DFT results

PBEsol predicts that KO$_{12}$Rb$_{3}$Ta$_{4}$ (Cm) has a mean separation ⟨d⟩ between rubidium and its 4 closest neighbors of 2.773 Å and a mean separation ⟨d⟩ between potassium and its 4 closest neighbors of 2.768 Å.